1. clean TiN (100) facet, reaction MoO2Cl2 → MoO2Cl2* (between the inhibitors) at a full inhibitor layer of aniline (bound by aniline → C6H6N* + ½ H2; 4.5 per nm²), in-plane cell area 1.78 nm²: rev-vdW-DF2//r2SCAN+rVV10 (remark: not checked against measurements; the top may be a constrained point on the way into the layer) transition-state level, with the zero of energy at the separated reactants 0.95 eV
2. amorphous HfO₂ film surface with an areal OH density of 6.7/nm², reaction O-H* + HfCp2Cl2 → O-Hf(C5H5)Cl2* + CpH (HfCp2Cl2 = dichlorobis(cyclopentadienyl)hafnium) at a full inhibitor layer of butanethiol (bound by BuSH + OH* → C4H9S* + H2O; 3.3 per nm²), in-plane cell area 1.19 nm²: rev-vdW-DF2//r2SCAN+rVV10 (remark: not checked against measurements; a surface atom is drawn up, over an unknown barrier; from a constrained structure, not a true saddle; one patch of a glass that a learned potential made) transition-state level, with the zero of energy at the separated reactants 1.49 eV, activation barrier from the adsorbed state 2.23 eV, shift of the transition-state energy by the inhibitor, inhibited less uninhibited surface, each at its best site 1.91 eV
3. amorphous Si₃N₄, surface groups: 4.3 NH₂/nm² + 4.3 NH/nm², reaction [C2H3O2]* + Mo(CO)6 → [C2H3O2]Mo(CO)5* + CO at a full inhibitor layer of acetic acid (bound by AcOH + NH2* → C2H3O2* + NH3; 4.3 per nm²), in-plane cell area 1.16 nm²: r2SCAN+rVV10 (remark: not checked against measurements; its edge-sharing tetrahedra may be unusually reactive; one patch of a glass that a learned potential made; the slab has a lower form) transition-state level, with the zero of energy at the separated reactants 0.68 eV, activation barrier from the adsorbed state 1.30 eV, energy change of reaction from isolated reactants to adsorbed products 0.43 eV, reaction energy from the separated reactants to the separated products 0.15 eV
4. SiOCH, modeled as methylated amorphous SiO₂ with 2.8 Si-CH₃ and 1.4 OH per nm², reaction O-H* + Ru(EtCp)2 → O-Ru(EtCp)* + EtCpH (Ru(EtCp)2 = bis(ethylcyclopentadienyl)ruthenium) at a full inhibitor layer of hexamethyldisilazane (bound by SiMe3(NHSiMe3) + H* → SiC3H9* + SiC3H11N; 0.7 per nm²), in-plane cell area 1.45 nm²: ωB97M-V//r2SCAN+rVV10 (remark: not checked against measurements; one patch of a glass that a learned potential made; the slab may have a lower form) transition-state level, with the zero of energy at the separated reactants 1.95 eV, activation barrier from the adsorbed state 2.78 eV, shift of the transition-state energy by the inhibitor, inhibited less uninhibited surface, each at its best site 0.50 eV, energy change of reaction from isolated reactants to adsorbed products 1.04 eV, reaction energy from the separated reactants to the separated products 2.53 eV
5. bare Ru(0001), reaction Ru(cymene)(chd) → C16H21Ru* + H* (by C-H scission; Ru(cymene)(chd) = (1,3-cyclohexadiene)(p-cymene)ruthenium) at a full inhibitor layer of aniline (bound by aniline → C6H6N* + ½ H2; 1.9 per nm²), less one molecule per cell,, 1.57 nm² cell: optB88-vdW//r2SCAN+rVV10 (remark: not checked against measurements; a higher saddle may lie on the way) transition-state level, with the zero of energy at the separated reactants -1.74 eV, shift of the transition-state energy by the inhibitor, inhibited less uninhibited surface, each at its best site 0.01 eV
6. clean W(110) surface, reaction HfCp2Me2 → Hf(C5H5)2Me* + Me* (HfCp2Me2 = bis(cyclopentadienyl)dimethylhafnium) at a full inhibitor layer of butylphosphonic acid (bound by BuPO3H2 → PC4H10O3* + ½ H2; 5.4 per nm²), in-plane cell area 1.48 nm²: optB88-vdW//r2SCAN+rVV10 (remark: not checked against measurements; a surface atom is drawn up, over an unknown barrier; from a constrained structure, not a true saddle; its electronic state is in doubt; the inhibitors move aside, over an unknown barrier) transition-state level, with the zero of energy at the separated reactants 10.98 eV, activation barrier from the adsorbed state 11.75 eV, shift of the transition-state energy by the inhibitor, inhibited less uninhibited surface, each at its best site 12.54 eV
7. amorphous Al2O3 with 7.2 OH per nm², reaction O-[C4H12NSi]* + AlMe2(OiPr) → O-AlMe(OiPr)* + [C4H12NSi]Me (AlMe2(OiPr) = isopropoxodimethylaluminium) at a full inhibitor layer of bis(dimethylamino)dimethylsilane (bound by SiMe2(NMe2)2 + H* → SiC4H12N* + C2H7N; 1.8 per nm²), less one molecule per cell,, 1.11 nm² cell: r2SCAN+rVV10 (remark: not checked against measurements; from a constrained structure, not a true saddle; one patch of a glass that a learned potential made; other bonds change too; the slab has a lower form) transition-state level, with the zero of energy at the separated reactants -0.80 eV, activation barrier from the adsorbed state 1.71 eV
8. clean Mo(110) surface, reaction [CH3O3S]* + MoCl5 → Cl* + [CH3O3S]MoCl4* at a full inhibitor layer of methanesulfonic acid (bound by MeSO3H → CH3SO3* + ½ H2; 5.9 per nm²), in-plane cell area 1.54 nm²: rev-vdW-DF2//r2SCAN+rVV10 (remark: not checked against measurements; from a constrained structure, not a true saddle; includes a rearrangement of the surface; the top may be a constrained point on the way into the layer) transition-state level, with the zero of energy at the separated reactants 0.16 eV
9. clean Cu(111) surface, reaction [C4H10O3P]* + MoO2Cl2 → Cl* + [C4H10O3P]MoO2Cl* at a full inhibitor layer of butylphosphonic acid (bound by BuPO3H2 → PC4H10O3* + ½ H2; 5.4 per nm²), in-plane cell area 1.48 nm²: rev-vdW-DF2//r2SCAN+rVV10 (remark: not checked against measurements; a higher saddle may lie on the way; from a constrained structure, not a true saddle; the top may be a constrained point on the way into the layer) transition-state level, with the zero of energy at the separated reactants 1.39 eV